Computed values

PBEsol ΔSCF on r²SCAN+rVV10 geometries run on hydroxylated (-111) face of monoclinic-phase ZrO2 bearing 4.5 bridging OH groups per square nanometer, surface Zr atom (bonded to 6 O, and to S of the adsorbate; 1.3 Å below the adsorbate-free surface's top heavy atom) beside intact adsorbed BuSH, coverage 0.75 per nm² (remark: its lab check passed, but had no case like this; its calibration, in a metal, may not carry over; at best metastable, as a reacted form is lower; a bond of the surface opens; less sure for a transition metal in a compound) finished: core-level Zr 3d5/2 binding energy (from the vacuum level of the adsorbate-free surface, calibrated to one measured line) = 185.91 eV